Computed values

G0W0 from HSE06 with spin-orbit coupling gives La4Si4O13 [P-1, No. 2] (start: HSE06) a theoretical E_gap of 6.99 eV.

r²SCAN gives the (100) surface plane of perovskite lanthanum rhodate an ionization potential of 4.32 eV.

r2SCAN+rVV10 predicts that Mg25SnSe27 [Cm, No. 8] has an E_f of -1.36 eV/atom.

r2SCAN+rVV10 predicts that In3GaN4 [Cm] has a shear modulus μ of 64 GPa and an E of 169 GPa.